According to r²SCAN+rVV10, La<sub>2</sub>SbCl<sub>2</sub> (P-3m1, No. 164) has an E<sub>form</sub> of -2.14 eV/atom.
At the DFT (r2SCAN) level, InVO<sub>4</sub> (I4<sub>1</sub>/amd, No. 141) shows an E<sub>form</sub> of -2.22 eV/atom.
According to DFT (r2SCAN), Hf4Co2In5 (P2/m) has an E<sub>form</sub> of -0.34 eV/atom.
At the DFT (r2SCAN) level, Sc<sub>3</sub>CoSb<sub>2</sub> (Pnma, No. 62) shows an E<sub>form</sub> of -0.81 eV/atom.
According to DFT (r2SCAN), Na2Cu4S3 (C2/m) has an E<sub>form</sub> of -0.62 eV/atom.
At the r²SCANh level, Ag4TeS5 (I4/m) shows an E<sub>form</sub> of -0.01 eV/atom.
At the DFT (r2SCAN) level, Sc<sub>5</sub>HfN<sub>6</sub> (C2/m, No. 12) shows an E<sub>form</sub> of -2.19 eV/atom.
At the DFT (r2SCAN) level, SrLa<sub>3</sub>Ru (Cmmm, No. 65) shows an E<sub>form</sub> of -0.16 eV/atom.
At the hybrid DFT (HSE06) level, RbLa<sub>2</sub>CuSe<sub>4</sub> (Cmcm, No. 63) shows an E<sub>form</sub> of -1.80 eV/atom.
At the DFT (r2SCAN) level, Cu<sub>8</sub>Ga<sub>7</sub>BO<sub>16</sub> (P1, No. 1) shows an E<sub>form</sub> of -1.37 eV/atom.
At the DFT (r2SCAN) level, AgNbO<sub>3</sub> (C2/m, No. 12) shows an E<sub>form</sub> of -2.06 eV/atom.
At the r²SCANh level, CaGeN<sub>2</sub> (P2<sub>1</sub>2<sub>1</sub>2<sub>1</sub>, No. 19) shows an E<sub>form</sub> of -0.80 eV/atom.
At the r²SCAN+rVV10 level, MgZrN<sub>2</sub> (I4<sub>1</sub>/amd, No. 141) shows an E<sub>form</sub> of -1.67 eV/atom.
According to DFT (r2SCAN), Zr6ZnN (R-3) has an E<sub>form</sub> of -0.49 eV/atom.
According to DFT (r2SCAN), TlZnF<sub>3</sub> (Pm-3m, No. 221) has an E<sub>form</sub> of -2.35 eV/atom.
At the r²SCAN+rVV10 level, Ba<sub>4</sub>Pd (P2/m, No. 10) shows an E<sub>form</sub> of -0.27 eV/atom.